Formula, Symmetry, Theory, Result
Zr2Br3Cl, "Pm, monoclinic", r2SCAN+rVV10, crystallographic density Dx 5.15 g/cc; energy of cohesion 4.58 eV atom⁻¹
RaSrSF2, P4/nmm, r2SCAN+rVV10, crystallographic density Dx 5.61 g/cc; energy relative to the most stable decomposition products 44 meV atom⁻¹; energy of cohesion 5.13 eV atom⁻¹
Ti2N2IBr, "Pmm2, orthorhombic", rev-vdW-DF2, crystallographic density Dx 4.67 g/cc; energy relative to the most stable decomposition products 16 meV atom⁻¹
Li2CoF5, "C2/c, monoclinic", r2SCAN, crystallographic density Dx 3.42 g/cc; energy relative to the most stable decomposition products 8 meV atom⁻¹; energy of cohesion 4.22 eV atom⁻¹